At the B2GP-PLYP-D3(BJ)//ωB97X-D3(BJ) level, the gas-phase ion-pair formation e⁻ + Ru(CO)3(NCMe) → Ru(CO)3⁻ + MeCN⁺ + e⁻ (NCMe: acetonitrile) (remark: not checked against measurements) shows a thermochemical threshold at 0 K of 11.66 eV. According to B2GP-PLYP-D3(BJ)//ωB97X-D3(BJ), dissociative ionization of gaseous Ag(CO) to Ag + CO⁺ + 2 e⁻ by electron impact (remark: not checked against measurements) has a thermochemical threshold at 0 K of 14.09 eV.